First-principles data

S_Al at the (101)[010] symmetric tilt grain boundary in θ-CuAl₂, 1 solute atom per 0.92 nm² by RPBE (remark: not checked against measurements; a lower structure of the clean boundary exists) → segregation energy at the most stable site, relative to a substitutional site in bulk CuAl₂ (negative = favorable segregation) -0.50 eV